Compound & Case & Method & Remark & Relative decrease in lattice thermal conductivity κ$_L$ at room temperature [%] & 1/κ$_{defective}$ − 1/κ$_{pristine}$ at room temperature [m K/kW] \\
\hline
3C-SiC & As interstitial, q = +5, defect density 1×10²⁰ cm⁻³, without phonon-carrier scattering & PBEsol (partly with r2SCAN force constants) + T-matrix and Boltzmann transport & the same calculation in r2SCAN missed its lab check on dopants that give free carriers; the defect's scattering is probably a little low; may not be converged in the phonon mesh & 68 & 4.5 \\